Crystal; Symmetry; Case; Method; Result
molybdenite (MoS2); P63/mmc; P-Nb pair (P_S–Nb_Mo), 2H polytype, at the measured lattice, charge 0; r²SCAN; "atoms-in-molecules (AIM) charge of one sulfur atom 2.5 Å from the defect's center -0.70 e; mean Bader charge on 2 Mo atoms at 2.5 Å from the defect centre 1.15 e; mean Bader charge on 2 S atoms at 2.6 Å from the defect centre -0.69 e; mean Bader charge on the 2 S atoms in the lower-valued of 2 groups at 3.4 Å from the defect centre -0.70 e; mean Bader charge on the 2 S atoms in the higher-valued of 2 groups at 3.4 Å from the defect centre -0.64 e; atoms-in-molecules (AIM) charge of one molybdenum atom 3.4 Å from the defect's center 1.24 e"
WN; Pm-3m; S interstitial (S_i), most stable site, S takes a site of N and pushes that atom out, S next to 4 W and 8 N, host N displaced off the lattice sites; r²SCAN; "S Bader charge -1.01 e; Bader atomic volume of sulfur 15.4 Å^3"
4H-SiC; -; N-S pair (N_i–S_C), 4H polytype, charge +1, on the C site with 4 Si at 1.88 to 1.90 Å, atom: S with 4 Si at 2.14 to 2.19 Å and 1 N at 2.64 Å, part of the defect; r²SCAN; S Bader charge q (ground state) -1.60 e